We ran a mean-field microkinetic model on rev-vdW-DF2 (worse than guessing on published processes) on Rh-on-Rh(111) thermal ALD (dose order: Rh(COD)(acac), CH3CH2I, H2) (doses: 10 Pa for 2 s then 100 Pa for 10 s then 100 Pa for 10 s, with 5 s purges, acac: acetylacetonate, cod: 1,5-cyclooctadiene) (remark: this model missed its lab check; the model has no sink for the precursor's carbon, so any that stays limits growth; no growth of Rh, with solid C favoured; that may be false, as this functional puts deposition too far uphill) and found that its net GPC (Rh, 100 °C) is 0.00 atoms/nm².